DFT results

tetragonal Ir8Ni (space group #139); SCAN; density of states within about 0.2 eV of the Fermi level 0.937 states/eV per atom
tetragonal Co2CrNPd (space group #123); PBEsol; magnetic moment 0.85 μB per atom
orthorhombic Ag2SeSiTe2 (space group #36); optB88-vdW (remark: doubtful: the gap is so narrow that the bands may be inverted); hole mass (harmonic mean over directions) 0.577 m_e
Mn2FeGa3 (space group P4/mmm); LDA (VWN); magnetic moment 0.34 μB per atom